| compound | case | method | remark | distance from the attacked Hf to the leaving O [Å] | distance from the attacked Hf to the molecule's N [Å] | distance from the molecule's N to the transferred H [Å] | distance from the leaving O to the transferred H [Å] |
|---|---|---|---|---|---|---|---|
| non-crystalline HfO$_{2}$ | reaction Hf-O + NH3 → Hf-NH2 + H-O of one molecule with one Hf-O bond, product of attack at the Hf of one HfO6 unit, on a typical 2.25 Å bond whose leaving O was shared by 3 Hf at 106° and 140° to it | r²SCAN+rVV10 | a learned potential made the glass; other bonds change too; the attacked bond doesn't fully break | 2.41 | 2.29 | 4.05 | 0.98 |